a-InGaZnO4 (cooling rate 270 K/ps), Zn atom (bonded to 4 O; 3.75 Å from the defect) at interstitial H (charge -1; as H on metal; nearest metals In at 1.9 Å, In at 1.9 Å, Zn at 2.9 Å, Ga at 3.1 Å and Zn at 3.7 Å); HSE06 on r2SCAN geometries (remark: such values missed their lab check; a learned potential made the glass; usually not the lowest form at this charge); ⁶⁷Zn quadrupole coupling constant (C_Q): 25.8 MHz